Simulation summary

NbO6Sr2Zn (space group No. 14); DFT (r2SCAN); formation energy from the elements: -2.66 eV atom⁻¹